crystal & space group & functional & formation energy per atom [eV/atom] \\
\hline
SrCd2F6 & C2/m & DFT-HSE06 & -2.87 \\